r2SCAN meta-GGA gives a 2D form of BiSbSeTe2 [P2/m] (layer number N = 1) (remark: doubtful: it includes the strain energy of another functional's geometry) an E_form of -0.25 eV per atom. LDA (VWN) predicts that Ti2HfCN2 [P3m1] has a DOS near EF (about ±0.4 eV) of 0.353 states/eV per atom. rev-vdW-DF2 predicts that a sheet of TiPt2S2Se4 [Cm] (1 layer) has a CBM effective mass of 0.83 m0. GGA-PBEsol gives Fe substituting for Co (next to 6 Co) in Ti3Mo3Co7 [R3m] (14.3% Fe) a DOS near EF (about ±0.4 eV) of 1.282 states/eV per atom, a spin polarization around the Fermi energy of -1.20 %, a net μ_spin per cell of 1.578 Bohr magnetons and a maximum spin magnetic moment on a single atom of 1.149 Bohr magnetons. DFT-LDA predicts that a neutral Se vacancy in a sheet of GaSe (36-atom cell, Ga-rich) (remark: doubtful: it includes the strain energy of another functional's geometry) has an E_form of 1.90 eV. PBE+D3(BJ) predicts that rock-salt aluminium arsenide [Fm-3m] has a DOS near EF (about ±0.4 eV) of 0.363 states/eV per atom. GGA-PBEsol predicts that substitutional Al on the Zn site in kesterite CZGeSe (1 out of 4) has an a of 5.601 Å, a c-axis lattice parameter of 11.08 Å, a ⟨dNN⟩ (dopant site, 4-fold coordination) of 2.429 Å and an atomic volume change ΔΩ/Ω0 of 1.006 %. LAK predicts that the (11-20) ordered Cd0.5Hg0.5Te surface [P3m1] (film 9.2 angstroms in thickness) has a CBM depth below vacuum of 3.92 eV. r2SCAN meta-GGA predicts that the (10-10) wurtzite gallium monoarsenide surface (film 10.3 angstroms in thickness) has a surface energy σ of 0.61 J/m^2. When GaAs (zinc-blende, F-43m) is measured, the surface energy is 0.86 J/m² ((110) face). GGA-PBEsol gives the (110) NbSi4Ti surface [F222] (film 4.1 angstroms in thickness) a DOS near EF (about ±0.2 eV) of 0.765 states/eV per atom. r²SCAN+rVV10 predicts that a 2D form of boron nitride [Fmm2] (4-layer) has a calculated electronic band gap of 4.18 eV. Experimentally, BN (hexagonal, P63/mmc) has a band gap of 5.9 eV (monolayer, 298 K, approximate value). DFT-LDA predicts that ordered Ta0.5Nb0.5Al3 [Cmmm] has a DOS near EF (about ±0.4 eV) of 0.166 states/eV per atom. GGA-PBEsol predicts that W4Mo [C2/m] has a DOS near EF (about ±0.2 eV) of 0.463 states/eV per atom. GGA-PBEsol predicts that the (100) MnP-type platinum monosilicide surface (film 5.6 angstroms in thickness) has a DOS near EF (about ±0.2 eV) of 0.546 states/eV per atom. r2SCAN meta-GGA gives substitutional As on the Si site in SSiTh [I4/mmm] (1 out of 10) a substitution energy of -0.99 eV. PBE0 predicts that the (110) ordered Ge0.5Si0.5O2 surface [I4_1md] (film 4.3 angstroms in thickness) has an ionization energy of 10.34 eV. DFT-LDA predicts that the (11-20) surface of Sr2N [R-3m] (5.7 Å film) (remark: doubtful: it includes the strain energy of another functional's geometry) has a surface energy σ of 0.74 J/m^2. GGA-PBEsol predicts that the (11-20) In2NP surface [P3m1] (film 5.7 angstroms in thickness) has an ionization energy of 5.22 eV. r2SCAN meta-GGA predicts that substitutional Cu on the Pt site (next to 4 Ge, 4 Pt and 2 Si) in ordered PtGe0.5Si0.5 [Pmc2_1] (1 out of 16) (remark: doubtful: it includes the strain energy of another functional's geometry) has a substitution energy of 1.39 eV. HSE06 hybrid DFT gives the (110) ordered Sc0.5In0.5N surface [P4/mmm] (film 9.1 angstroms in thickness) an ionization energy of 4.26 eV. r2SCAN meta-GGA predicts that the (11-20) AsIn3P2 surface [P3m1] (film 6.2 angstroms in thickness) has a surface energy σ of 0.70 J/m^2. r²SCAN+SOC gives substitutional Hf on the Ta site in tantalum(III) nitride [P-6m2] (5.56% Hf doping, -2.4% biaxial strain in the (0001) plane) a DOS near EF (about ±0.4 eV) of 0.121 states/eV per atom. GGA-PBE gives alpha-Sr2VO4 [I4/mmm] a net spin moment of 0.12 Bohr magnetons per atom. GGA-PBEsol gives InNPSc [R3m] an a of 3.762 Å, a c-axis lattice parameter of 18.83 Å, a mass density of 4.421 g/cm3, a ⟨dNN⟩ of 2.261 Å and a shortest interatomic contact of 2.193 Å.